First-principles data

NaLiH2S2 (Pccm, orthorhombic)
functional: optB88-vdW
calculated band gap E_g: 3.4 eV